DFT results

## hydrogenated amorphous silicon carbonitride (SiCN:H) with 39% H (modelled as Si36N22C28H54), reaction Si-H + H2 → Si-H + H2 of one molecule with one Si-H bond, at one 1.48 Å bond picked for a low transition state, with the attacked Si bonded to 1 H and 3 C, and the leaving H to 1 Si
transition-state theory on r2SCAN+rVV10 results
remark: not checked against measurements; the glass is a bond-switching model; other bonds change too; the highest of 2 saddles; rough, as the saddle's unstable mode wasn't resolved; no tunnelling or back reaction
common logarithm of the preexponential factor A in s⁻¹ (T = 900 °C, zero-point contribution included): 11.0